- pristine Ru(0001), reaction Ru(dmbd)(CO)3 → Ru(dmbd)(CO)2* + CO* (Ru(dmbd)(CO)3 = tricarbonyl(2,3-dimethylbutadiene)ruthenium) at a full inhibitor layer of (dimethylamino)trimethylsilane (bound by SiMe3(NMe2) → SiC5H14N* + ½ H2; 1.9 per nm²), at a gas pressure of 10 Pa, in a 1.57 nm² simulation cell: transition-state theory on rev-vdW-DF2//r2SCAN+rVV10 (remark: not checked against measurements; from a constrained structure, not a true saddle; the inhibitors move aside, over an unknown barrier; the rate leaves out the wait in a deeper state, so may be far too fast; the top may be a constrained point on the way into the layer; with estimated vibrations) lg(r_net / s⁻¹) per site, competing pathways excluded, T = 150 °C -15.7, lg(r_net / s⁻¹) per site, competing pathways excluded, T = 250 °C -13.2, lg(r_net / s⁻¹) per site, competing pathways excluded, T = 350 °C -11.4
- amorphous SiO2 surface with an OH density of 4.1 nm⁻², reaction O-H* + Ru(EtCp)2 → O-Ru(EtCp)* + EtCpH (Ru(EtCp)2 = bis(ethylcyclopentadienyl)ruthenium) at a full inhibitor layer of (3-aminopropyl)triethoxysilane (bound by APTES + H* → SiC7H18NO2* + C2H6O; 1.4 per nm²), less one molecule per cell,, at a gas pressure of 10 Pa, in a 1.45 nm² simulation cell: transition-state theory on optB88-vdW//r2SCAN+rVV10 (remark: not checked against measurements; one patch of a glass that a learned potential made; the product can fall back, so it assumes a further step that takes 1 s; the slab has a lower form; with estimated vibrations) lg(r_net / s⁻¹) per site, competing pathways excluded, T = 150 °C -18.0, lg(r_net / s⁻¹) per site, competing pathways excluded, T = 250 °C -12.9, lg(r_net / s⁻¹) per site, competing pathways excluded, T = 350 °C -10.8
- pristine W(110), reaction Mo(NMe2)4 → Mo(NMe2)3* + NMe2* (Mo(NMe2)4 = tetrakis(dimethylamido)molybdenum) at a full inhibitor layer of acetic acid (bound by AcOH → C2H3O2* + ½ H2; 7.4 per nm²), less one molecule per cell,, at a gas pressure of 10 Pa, in a 1.48 nm² simulation cell: transition-state theory on optB88-vdW//r2SCAN+rVV10 (remark: not checked against measurements; from a constrained structure, not a true saddle; the final products' energy is unknown; the inhibitors move aside, over an unknown barrier; with estimated vibrations) lg(r_net / s⁻¹) per site, competing pathways excluded, T = 150 °C -50.6, lg(r_net / s⁻¹) per site, competing pathways excluded, T = 250 °C -42.1, lg(r_net / s⁻¹) per site, competing pathways excluded, T = 350 °C -36.3
- a-Si3N4 with 4.3 NH2/nm² and 4.3 NH/nm², reaction N-H* + HfCl4 → N-HfCl3* + HCl at a full inhibitor layer of butyltrihydroxysilane (bound by Si(nBu)(OH)3 + NH2* → SiC4H11O3* + NH3; 3.4 per nm²), less one molecule per cell,, at a gas pressure of 10 Pa, in a 1.16 nm² simulation cell: transition-state theory on optB88-vdW//r2SCAN+rVV10 (remark: not checked against measurements; an unconfirmed saddle; its edge-sharing tetrahedra may be unusually reactive; one patch of a glass that a learned potential made; the reference layer relaxed to a lower form; the separated products may be too high; the slab has a lower form; with estimated vibrations) lg(r_net / s⁻¹) per site, competing pathways excluded, T = 150 °C -10.7, lg(r_net / s⁻¹) per site, competing pathways excluded, T = 250 °C -5.5, lg(r_net / s⁻¹) per site, competing pathways excluded, T = 350 °C -2.7
- pristine (100) surface of TiN, reaction [C4H3S]* + Ru(EtCp)2 → EtCp* + [C4H3S]Ru(EtCp)* (Ru(EtCp)2 = bis(ethylcyclopentadienyl)ruthenium) at a full inhibitor layer of thiophene (bound by thiophene → C4H3S* + ½ H2; 3.9 per nm²), less one molecule per cell,, at a gas pressure of 10 Pa, in a 1.78 nm² simulation cell: transition-state theory on rev-vdW-DF2//r2SCAN+rVV10 (remark: not checked against measurements; from a constrained structure, not a true saddle; the final products' energy is unknown; with estimated vibrations) lg(r_net / s⁻¹) per site, competing pathways excluded, T = 150 °C -34.1, lg(r_net / s⁻¹) per site, competing pathways excluded, T = 250 °C -27.8, lg(r_net / s⁻¹) per site, competing pathways excluded, T = 350 °C -23.4